chlorinated monoclinic HfO2(-111), with 9.2 Cl per nm², reaction Hf* + Cl* + Htfac(g) → Hf(tfac)* + HCl(g) (tfac = trifluoroacetylacetonate) at a top Hf atom (originally bonded to 4 O and 3 Cl), 1.31 nm² cell by HSE06-D3(BJ)//r2SCAN+rVV10 (remark: not checked against measurements; includes the strain of a crowded layer; may include a rearrangement of the surface) => reaction energy of the ligand's uptake -0.79 eV
fluorinated α-Al2O3(0001), with 15.3 F per nm², reaction Al(OCH3)2* + F* + CH3OH(g) → Al(OCH3)3* + HF(g) at a top Al atom (originally bonded to 3 O and 3 F), 1.37 nm² cell by r2SCAN+rVV10 (remark: not checked against measurements; a state may be metastable) => reaction energy of the ligand's uptake 0.49 eV